Calculated properties

1. tetragonal MnRhAl<sub>2</sub> (P4/mmm): r²SCAN+SOC magnetic anisotropy constant 0.051 MJ/m³, magnetic anisotropy energy 0.017 meV per magnetic atom